{"compound": "α-cristobalite SiO2(101) slab with 4.9 single Si–OH groups per square nanometer of surface", "system": "reaction O-H* + B(NMe2)3 → O-B(NMe2)2* + HNMe2 (first ligand exchange), 1.63 nm² cell", "method": "r2SCAN+rVV10", "remark": "not checked against measurements", "E_ads before reaction (negative = bound) [eV]": -0.83, "energy of the separated products relative to the separated reactants [eV]": -0.48, "energy of the separated products relative to the separated reactants for the best site identified [eV]": -0.75, "reaction energy from isolated reactants to adsorbed products (before desorption) [eV]": -0.73, "energy cost of releasing the product molecule from the surface into the gas phase [eV]": 0.26}